DFT results

[r2SCAN meta-GGA] arsenopyrite-type iridium dinitride, T = 600 K: third- to second-order force ratio F_3/F_2 in percent at classical thermal displacements = 12, four-phonon percentage of the total scattering rate of heat-carrying phonons = 4, coherences' conductivity κ_C as a percentage of total lattice thermal conductivity = 0.00
[r2SCAN meta-GGA] K3BiO4 (space group P-1), at 300 K: third- to second-order force ratio F_3/F_2 in percent at classical thermal displacements = 20, four-phonon percentage of the total scattering rate of heat-carrying phonons = 17, coherences' conductivity κ_C as a percentage of total lattice thermal conductivity = 25
[r²SCAN+U] CrAlCu₂O₄ (space group No. 164), T = 600 K: third- to second-order force ratio F_3/F_2 in percent at classical thermal displacements = 20, four-phonon percentage of the total scattering rate of heat-carrying phonons = 16, coherences' conductivity κ_C as a percentage of total lattice thermal conductivity = 2
[r2SCAN meta-GGA] orthorhombic CaGe₂O₅, T = 600 K: third- to second-order force ratio F_3/F_2 in percent at classical thermal displacements = 18, four-phonon percentage of the total scattering rate of heat-carrying phonons = 6, coherences' conductivity κ_C as a percentage of total lattice thermal conductivity = 17